Si-I, tin-vacancy complex (Sn_Si–V_Si), charge 0, spin 1, about D3d symmetry, nucleus: Sn with 6 Si at 2.86 Å, part of the defect, 2.86 Å from the atom with the most spin; r²SCAN on HSE06 geometries (remark: the ground state is unsure; the isotropic part lacks core polarization); isotropic ¹¹⁹Sn hyperfine coupling constant A_iso 396 MHz; axial hyperfine parameter b(¹¹⁹Sn) in A∥ = a + 2b -5.43 MHz
rutile SnO2 (#136), iron dopant on a tin site, charge +1, spin 3/2, about D2h symmetry, nucleus: Sn with 6 O at 2.04 to 2.12 Å, 3.17 Å from the atom with the most spin, mean of 2 alike; HSE06 (remark: the ground state is unsure; the isotropic part lacks core polarization); isotropic ¹¹⁹Sn hyperfine coupling constant A_iso -84.1 MHz; axial hyperfine parameter b(¹¹⁹Sn) in A∥ = a + 2b -3.90 MHz
alpha-quartz SiO2 (#154), fluorine–tin complex (F_O–Sn_Si), charge 0, spin 1/2, about C1 symmetry, nucleus: Sn with 3 O at 1.93 to 1.97 Å, part of the defect and with the most spin; HSE06 (remark: the isotropic part lacks core polarization); isotropic ¹¹⁹Sn hyperfine coupling constant A_iso -15493 MHz; axial hyperfine parameter b(¹¹⁹Sn) in A∥ = a + 2b -300 MHz
wurtzite ZnO (#186), tin–vacancy complex (Sn_Zn–V_Zn), charge +2, spin 1, about Cs symmetry, nucleus: Sn with 5 O at 1.93 to 2.33 Å, part of the defect, 4.42 Å from the atom with the most spin; r²SCAN on HSE06 geometries (remark: the isotropic part lacks core polarization); isotropic ¹¹⁹Sn hyperfine coupling constant A_iso 14.2 MHz; axial hyperfine parameter b(¹¹⁹Sn) in A∥ = a + 2b -0.14 MHz
monoclinic HfO2 (#14), tin dopant on a hafnium site, charge -1, spin 1/2, about C1 symmetry, nucleus: Sn with 6 O at 2.06 to 2.37 Å, part of the defect and with the most spin; HSE06 (remark: this charge is never the stable one; the isotropic part lacks core polarization); isotropic ¹¹⁹Sn hyperfine coupling constant A_iso -25721 MHz; axial hyperfine parameter b(¹¹⁹Sn) in A∥ = a + 2b -73.0 MHz